TiN(111) with a mixed O/OH termination (O:OH = 2:1) filling all sites of the next N layer, S atom (in F4S, which has no bond to the surface; bonded to 4 F) of reacted SF6 (split into F4S (with no bond to the surface) and 2 × F (on Ti)), at a coverage of 1.08/nm² / r²SCAN+rVV10 (remark: an idealized termination; other products may be lower) / d_min(S–F) 1.56 Å / max. S-F bond distance 1.76 Å / vertical position with respect to the top non-H surface atom prior to adsorption 2.5 Å